HSE06 on r2SCAN geometries run on am-InGaZnO4, Ga atom (neighbours O at 1.81, 1.84 and 1.88 Å; H at 1.59 Å; nearest metal Ga at 2.81 Å; 1.59 Å from the defect) at interstitial H (charge -1; as H on metal; nearest metals Ga at 1.6 Å, Ga at 2.1 Å, Zn at 3.3 Å, In at 3.3 Å and Ga at 3.3 Å) (remark: such values missed their lab check; a learned potential made the glass; usually not the lowest form at this charge) finished: ⁷¹Ga quadrupolar coupling constant C_Q = 17.8 MHz, asymmetry η_Q of the quadrupole coupling tensor = 0.29